Within HSE, antimony incorporated on the sulfur sublattice (Sb_{S}) (next to 3 Sn) in Sn3ZrS4Se4 (space group C2/m) (1-in-8 replacement) is found to have a substitution energy of 1.1 eV.

Within B3PW91, Hg6BeTe7 (space group R3) is found to have a calculated widest gap near the Fermi level of 0.930 eV and a calculated gap between filled and empty levels of 0.930 eV.

Sc2GeTe(11-20) (space group R3m) (9.9 Å slab) was studied in MS-B86bl, where its work function equals 3.8 eV.

Within HISS, Ti2ZrHfC2N2 (space group C2/m) (remark: doubtful: it includes the strain energy of another functional's geometry) is found to have an energy of mixing from HfTi3C2N2 and HfZr3C2N2 in the R-3m structure of 48.45 meV/atom.

Hf substituting for Ba in BaAuZn2Ga (space group I4mm) (1 in 5) was studied in GGA-PBEsol (remark: doubtful: the result may have an error that comes from the set-up or the analysis), where its mean distance from the doped site to its 18 nearest neighbours equals 3.429 Å.

Within TM, Co2Ir(100) (space group C2/m) (8.9 Å slab) (remark: doubtful: it includes the strain energy of another functional's geometry) is found to have a surface energy of 3.3 J/m2.

Within r²SCAN+SOC, cadmium incorporated on the aluminum sublattice (Cd_{Al}) (site 2 of 7) in Al4Mo (space group P1) (1-in-24 replacement) (remark: doubtful: it includes the strain energy of another functional's geometry) is found to have a substitution energy of 1.6 eV.

Within OFR2, NiSr3Ca (space group Fmm2) is found to have a density of states within about 0.4 eV of the Fermi level of 0.718 states/eV per atom.

Within LDA, a neutral calcium monovacancy (V_{Ca}) in Bi4SnCa2 (space group I4/mmm) (28-atom simulation cell) is found to have a density of states within about 0.4 eV of the Fermi level of 0.505 states/eV per atom.

Within HSE, arsenic incorporated on the sulfur sublattice (As_{S}) (next to 1 Mo and 2 Nb) in a sheet of MoNbS2Se2 (1-in-12 replacement) (remark: doubtful: it includes the strain energy of another functional's geometry) is found to have a substitution energy of 2.2 eV.

Within HISS, nitrogen incorporated on the carbon sublattice (N_{C}) (next to 6 Nb) in NbTiCAs (space group P-3m1) (1-in-8 replacement) is found to have a density of states within about 0.4 eV of the Fermi level of 0.222 states/eV per atom.

Within vdW-DF3-opt2, Al4NiPt2(10-10) (space group R-3m) (4.8 Å slab) (remark: doubtful: it includes the strain energy of another functional's geometry) is found to have a surface energy of 1.8 J/m2.

Zinc incorporated on the silicon sublattice (Zn_{Si}) in Pd5Y2Si2 (space group P4/mmm) (1-in-8 replacement) was studied in r²SCAN, where its substitution energy equals 1.1 eV.

LiCaCoH6 (space group F-43m) was studied in MACE-MPA-0+D3(BJ) (machine-learned potential) (remark: without LO-TO splitting), where its top optical phonon equals 1871 cm-1.

Within OFR2, zirconium incorporated on the tantalum sublattice (Zr_{Ta}) in 211 MAX phase AlTa2C (25% Zr doping) is found to have a density of states within about 0.4 eV of the Fermi level of 0.332 states/eV per atom.

Selenium incorporated on the sulfur sublattice (Se_{S}) in CuAg2SbS4 (space group I-42m) (1-in-16 replacement) was studied in optPBE-vdW (remark: doubtful: it includes the strain energy of another functional's geometry), where its substitution energy equals 0.3 eV.

A neutral arsenic self-interstitial (As_{i}) in Hg2AsCl2 (space group C2/m) (40-atom supercell, elemental reference states) was studied in HSE (remark: doubtful: it includes the strain energy of another functional's geometry), where its defect formation energy equals 2.2 eV.

The (101) surface of Rh5Ni4 (space group I4/mmm) (13.2 Å film) was studied in HSE (remark: doubtful: it includes the strain energy of another functional's geometry), where its surface energy equals 1.9 J/m2.

Within SevenNet-l3i5 (machine-learned potential), a neutral zirconium monovacancy (V_{Zr}) (14-fold site) in IrZr6Te2 (space group P31m) (27-atom supercell, elemental reference states) is found to have a defect formation energy of 1.5 eV.

Pd3Ti2(100) (space group Cmcm) (14.1 Å slab) was studied in vdW-DF2, where its density of states within about 0.2 eV of the Fermi level equals 1.262 states/eV per atom.

Within rev-vdW-DF2, a (110) thin film of MoV2Ti (≈9 Å thick, Ti → Ta substitution at the outermost Ti sites) is found to have a density of states within about 0.2 eV of the Fermi level of 1.344 states/eV per atom.

Within LDA, Zn8Te3Se5 (space group Cm) is found to have a hole mass (harmonic mean over directions) of 0.325 m_e.

Rb2TeCl2Br4(101) (space group I4/m) (18.3 Å slab) was studied in rev-vdW-DF2, where its ionization energy equals 6.3 eV.

Nb5TaTe8 (space group Pm) was studied in GGA-PBEsol, where its energy of formation equals -0.5 eV/atom.

Hafnium incorporated on the barium sublattice (Hf_{Ba}) in rock-salt BaO (space group Fm-3m) (1-in-16 replacement) was studied in GGA-PBEsol, where its lattice constant a equals 5.404 Å, its mean distance from the doped site to its 6 nearest neighbours equals 2.160 Å and its change in volume per atom equals -4.614 %.

Within PBEsol+SOC, Ni2W(10-10) (space group P6/mmm) (7.0 Å slab) is found to have a calculated band gap of 0.0 eV.

InRh2Pu2(100) (space group P4/mbm) (11.1 Å slab) was studied in LDA, where its density of states within about 0.2 eV of the Fermi level equals 3.036 states/eV per atom, its spin polarisation near the Fermi level equals 78.86 % and its largest spin moment on one atom equals 4.768 μB.

Within PBEsol+SOC, rock-salt PuSb(001) (12.3 Å slab) is found to have a work function of 4.1 eV.

Neutral carbon in an interstitial position (C_{i}) in FeTaTi2 (space group P4/mmm) (32-atom supercell, elemental reference states) was studied in r²SCAN+rVV10, where its defect formation energy equals -1.8 eV.

Within HSE, PdPb2Cl6 (space group P21/c) is found to have a calculated band gap of 3.0 eV.

Within HSE, a neutral Ge vacancy (site 6 of 8) in TaNb2MoGe8 (space group Pm) (24-atom cell) is found to have a density of states within about 0.4 eV of the Fermi level of 0.399 states/eV per atom.

Within GGA-PBEsol, Al8C2S3O5 (space group P1) is found to have a hole mass (harmonic mean over directions) of 2.022 m_e and an energy of mixing from Al4CO4 and Al4CS4 in the Cmc21 structure of 81.34 meV/atom.